{"formula": "LuTa3O9", "sg": "#11", "xc": "r²SCAN+rVV10", "calculated band gap [eV]": 4.0}
{"formula": "Rb2AlF5", "sg": "#62", "xc": "r²SCAN", "calculated band gap [eV]": 7.8}